Simulation summary

crystal & symmetry & case & functional & remark & result \\
\hline
Sc2C & P-3m1 & N substituting for C, 1 in 9 & DFT-LDA & doubtful: it includes the strain energy of another functional's geometry & energy of substitution -3.25 eV \\
Sr-Ca-Al compound Sr₃CaAl₈ & Cm & point defect Zr_Sr (next to 12 Al, 1 Ca and 3 Sr), 1 out of 9 & HSE06 hybrid DFT & - & energy of substitution 0.09 eV \\
Mg3CdSeTe3 & Amm2 & - & PET-OMAD-S+D3(BJ) (machine-learned potential) & - & aggregate shear-wave velocity VS 1.488 km s⁻¹; Debye temperature ΘD from the average sound velocity 160.2 K \\
SrCaSe₃S & Aem2 & - & SevenNet-l3i5 (machine-learned potential) & - & Voigt–Reuss–Hill shear modulus 21.38 GPa; Young's modulus (Voigt–Reuss–Hill average) 54.61 GPa; highest phonon frequency at q = 0 for the cell used in the calculation 328.0 cm-1; SrCaSe₄–SrCaS₄ mixing energy (P4/nbm endmembers as reference) 12.39 meV/atom; ν_VRH 0.277; polycrystalline longitudinal sound velocity 4.007 km s⁻¹ \\
SrCaInN & Cmcm & - & r2SCAN+SOC & - & average DOS within approximately ±0.2 eV of the Fermi level 0.301 states/eV per atom \\
Au-Cu compound Au₅Cu₄ & I4/mmm & - & SevenNet-0 (machine-learned potential) & - & formation energy per atom -0.02 eV/atom \\
MgRh3B & C2 & Zn substituting for Mg, 1 in 6 & r2SCAN+SOC & - & average DOS within approximately ±0.4 eV of the Fermi level 0.628 states/eV per atom \\
aluminium thiophosphate (AlPS₄) & C2/m & nanosheet, 1 layer thick & PET-OMat-S+D3(BJ) (machine-learned potential) & - & formation energy per atom -0.62 eV/atom \\
LuPtP & P-6m2 & (11-20) surface, 8.1 Å film & HSE06 hybrid DFT & - & average DOS within approximately ±0.2 eV of the Fermi level 0.233 states/eV per atom \\
Mn-Fe-Co-Ni compound MnFeCo₂Ni₄ & C2/m & point defect Re_Mn, 1 out of 4 & PET-OMat-S (machine-learned potential) & - & energy of substitution 0.38 eV \\
Ge₈Sn₄SeSTe₁₀ & Cm & - & HSE06 hybrid DFT & doubtful: the cells may differ in a second way, such as a distortion that only some of them made, so their differences needn't come from the stated change & calculated electronic band gap 0.49 eV \\
NbVSn₂S₆Se₂ & Cm & - & GGA-PBEsol & - & formation energy per atom -0.61 eV/atom \\
Fe-Co-Ni compound Fe₂CoNi₃ & Cmmm & (010) slab, film thickness 5.2 Å & r2SCAN meta-GGA & - & WF 4.66 eV \\
Mg-Y-Cu compound Mg₄YCu₂ & R3̄m & - & DFT-LDA & doubtful: it includes the strain energy of another functional's geometry & formation energy per atom -0.07 eV/atom \\
GeSi₃C (112̄0) surface & R3̄m & film thickness 5.4 Å & PET-OMat-S (machine-learned potential) & - & surface energy σ 0.92 J m-2 \\
Mg4In5Ga & P-1 & (001) surface, 13.5 Å film & r2SCAN+D3(BJ)-ATM & doubtful & average DOS within approximately ±0.2 eV of the Fermi level 0.356 states/eV per atom \\
Pd-Sn compound Pd₅Sn & Cmmm & point defect V_Pd⁰ (site 3 of 3), 36-atom simulation cell & HISS & - & average DOS within approximately ±0.4 eV of the Fermi level 0.357 states/eV per atom \\
NbW5Mo4 & P4/mmm & (101) surface, 12.4 Å film & HSE06 hybrid DFT & doubtful: it includes the strain energy of another functional's geometry & surface energy σ 3.99 J m-2 \\
ytterbium gold silicide YbAu₂Si₂ & I4/mmm & (100) slab, film thickness 4.3 Å & SG4 & 4f levels left out & calculated electronic band gap 0.00 eV \\
chalcopyrite AgAlSe2 & I-42d & Zn substituting for Ag, 1 in 10 & r2SCAN meta-GGA & - & unit cell dimension a 5.984 Å; c 11.04 Å; avg. dopant–NN distance (4 neighbors) 2.551 Å; change in cell volume per atom 0.369 % \\
CdZn3S3Se & P3m1 & neutral Zn vacancy (site 5 of 6), 48-atom cell, from the pure elements & r2SCAN+D3(BJ) & doubtful: it includes the strain energy of another functional's geometry & defect formation energy 4.29 eV \\
Cu₈SiGe & P4/m & - & optB86b-vdW & - & volume 12.1 Å³ per atom \\
MgCuAgGeO₄ & I4̄ & - & vdW-DF-C09 & - & formation energy per atom -1.40 eV/atom \\
LaYTe2O2 & Aea2 & - & SevenNet-0 (machine-learned potential) & - & volume 22.5 Å³ per atom \\